First-principles data

Within rev-vdW-DF2, MoO₂Cl₂ on Si-terminated Mo₃Si(110) with 11.8 O atoms per nm² preadsorbed (1.35 nm² cell) (remark: the surface itself rearranges; the layer rearranges into a higher form than its reference, and a lower one may exist; it may split as it lands; the layer has a lower arrangement that the search missed) is found to have a d_min(Mo–Si), adsorbate Mo to surface Si of 2.42 angstrom, a shortest molybdenum-molybdenum bond from adsorbate to surface of 2.93 angstrom, a d_min(Cl–Si), adsorbate Cl to surface Si of 2.17 angstrom, a d_min(O–Si), adsorbate O to surface Si of 1.67 angstrom, a d_min(O–Mo), adsorbate O to surface Mo of 2.16 angstrom and a maximum Mo–Cl bond distance in the adsorbate of 2.62 angstrom.
An O atom (bonded to 1 In, 1 Ga and 1 Zn; 3.78 Å from the defect) at an O vacancy holding one H (charge +1; as H on metal; the missing O was bonded to 1 In and 2 Ga; nearest metals Ga at 1.7 Å, In at 2.7 Å, Ga at 2.9 Å, Ga at 3.0 Å and Zn at 3.1 Å) in amorphous In-Ga-Zn oxide (In:Ga:Zn = 1:2:1) was studied in DFT (r2SCAN) (remark: such values missed their lab check; a learned potential made the glass), where its nuclear quadrupole coupling constant C_Q of ¹⁷O equals -4.91 MHz and its quadrupolar asymmetry parameter ηQ equals 0.65.
Within HISS, interstitial H in amorphous Sn-Zn-O with an Sn/Zn atomic ratio of 1/2 (154-atom sample no. 6, Fermi level at the conduction band minimum, against ½H2) (remark: a learned potential made the glass; the activation energy is too high, to judge by measurements on In-Ga-Zn oxides) is found to have a ΔEf(min) + ΔEm(long-range) for charge state +1 of 0.72 eV.
Within r2SCAN+rVV10, the band of the Ti-O stretch of OH bonded to Ti (the lower in wavenumber of 2 such; 3 modes per cell) on hydroxylated anatase TiO2(001), with 4.7 terminal OH per nm² (1.3 nm² cell) (remark: such values missed their lab check in r2SCAN+rVV10; the real surface's full reconstruction is left out) is found to have an intensity-weighted band center in the harmonic approximation of 650 cm^-1 and an ω_harm (D in place of H) of 632 cm^-1.